Computed values

Crystal & Space group & System & Theory & Remark & Electron affinity [eV] \\
\hline
(010)-oriented Ga$_{2}$O$_{7}$Ti$_{2}$ surface & P2$_{1}$/c & 14.7 Å slab & WC & - & 4.08 \\
(010)-oriented Bi$_{2}$GeSe$_{5}$Sn surface & Cm & 8.7 Å slab & HISS+SOC & - & 4.54 \\
GaAlAsSb & Pmm2 & (100) surface, 18.8 Å film & DFT-r2SCAN & - & 4.04 \\
(010)-oriented Bi$_{2}$MgO$_{4}$ surface & C2/m & 6.7 Å slab & PBEsol+D3(BJ) & - & 3.12 \\
(10$\bar{1}$0)-oriented Br$_{6}$CrLiRb$_{2}$ surface & P$\bar{3}$m1 & 12.6 Å slab & r²SCAN+rVV10 & - & 3.78 \\
HBiSe2O6 & Cmc21 & nanosheet, 3 layers thick & HSE06+D3(BJ) & doubtful & 2.45 \\
Al$_{2}$Ga$_{3}$NP$_{4}$ & - & (010)-oriented film, thickness t ≈ 8 Å (ordered-cell indices), Sb substitution at the outermost P sites & HSEsol & - & 3.73 \\
CdHgZn3Se5 & Imm2 & (100) surface, 6.2 Å film & DFT (LDA) & - & 4.20 \\
(100)-oriented Ga$_{5}$InN$_{6}$ surface & C2 & 9.7 Å slab & DFT-HSE06 & - & 4.04 \\
(010)-oriented CKNSe surface & P2$_{1}$/c & 7.5 Å slab & DFT-HSE06 & - & 1.45 \\
(010)-oriented LaPTe surface & Pnma & 8.0 Å slab & optPBE-vdW & - & 4.44 \\
(11$\bar{2}$0)-oriented Al$_{2}$InN$_{4}$Sc surface & P3m1 & 6.6 Å slab & DFT-PBEsol & - & 3.32 \\
AsSb$_{2}$Se$_{2}$ & C2/m & nanosheet, 1-layer slab & rVV10 & - & 3.80 \\
SrHI & P4/nmm & sheet, 2 layers & r²SCAN+D3(BJ)-ATM & - & 2.39 \\
HgS$_{3}$Zn$_{2}$ & - & (11$\bar{2}$0)-oriented film, ~8 Å thick, indexed on the ordered crystal's axes & PBEsol+D3(BJ) & - & 4.29 \\
Sn2GeSi & P21/m & (010) surface, 8.6 Å film, hydrogen-capped & LAK & - & 3.21 \\
GaInSe$_{2}$ & P3m1 & nanosheet, 2L & HSE06@PBE & - & 4.33 \\
(11$\bar{2}$0)-oriented Ge$_{4}$Se$_{2}$SnTe$_{3}$ surface & R3m & 8.3 Å slab & MS-PBEl & - & 4.00 \\
SrCuBiS3 & P21/m & (010) surface, 5.9 Å film & DFT-PBEsol & - & 3.64 \\
(110)-oriented Cl$_{6}$Fr$_{2}$InSc surface & Fm$\bar{3}$m & 15.4 Å slab & HSEsol & - & 2.52 \\
(11$\bar{2}$0)-oriented AlMoN$_{2}$ surface & P3m1 & 6.0 Å slab & r²SCAN+SOC & - & 3.43 \\
Hf$_{2}$Se$_{10}$TiZr$_{2}$ & Cm & nanosheet, 2L & optPBE-vdW & - & 5.44 \\
(100)-oriented AgNa$_{2}$O$_{4}$P surface & I$\bar{4}$2m & 12.1 Å slab & HSEsol & - & 3.58 \\
(100)-oriented Br$_{5}$Cs$_{2}$FRe surface & I4mm & 3.7 Å slab & DFT-PBEsol & not the ground state & 4.15 \\
(010)-oriented HNSr surface & Cmcm & 12.6 Å slab & TM & - & 1.53 \\
Pd$_{2}$Se$_{3}$ & - & neutral $\mathrm{Pd_{Se}}$ defect (3-fold site) in a sheet, supercell size: 20 atoms & HLE16 & - & 6.03 \\
(11$\bar{2}$0)-oriented AlBaHSn surface & P3m1 & 9.1 Å slab & vdW-DF-cx & - & 3.39 \\
InAlSbAs & P3m1 & (11-20) surface, 4.3 Å film & DFT-r2SCAN & - & 3.61 \\
Hf$_{3}$Pt$_{2}$Se$_{10}$ & C2/m & nanosheet, 1-layer slab & r²SCAN+D3(BJ) & - & 4.63 \\
(11$\bar{2}$0)-oriented AsP$_{2}$Ta$_{3}$ surface & P$\bar{6}$m2 & 6.6 Å slab & DFT-HSE06 & - & 4.31 \\
I$_{2}$S$_{2}$Ti & P$\bar{1}$ & nanosheet, 1-layer slab & rVV10 & - & 5.16 \\
RbKSb2S4 & C2 & (100) surface, 7.6 Å film & TASK & - & 1.49 \\